{"compound": "Cd4GeSe6", "space_group": "Cc", "system": "In substituting for Cd (site 2 of 4), 1 in 16", "method": "r2SCAN", "energy of substitution [eV]": 0.8}
{"compound": "HfN4Nb2Zr", "space_group": "P3m1, trigonal", "system": "Bi_Nb center (site 1 of 2), 1 of 8 replaced", "method": "r2SCAN", "energy of substitution [eV]": 6.5}